r2SCAN+rVV10 gives the etch step H2O2(g) → OH (on its neighbour Si) + OH (on the site's own Si), with the surface's Si-Si (the named bond) parted, which frees SiF3(OH) (the first reaction of H2O2 near the Si-Si back bond of (*Si)SiF3; once the site has reacted with 2 HF) on Si(111) covered by 1 ML H (one per top Si atom) (cell area 1.15 nm²) an O-O distance at the transition state, a bond that the reaction breaks of 1.70 Å and a lower bound on the imaginary frequency of the transition state of 573 cm-1.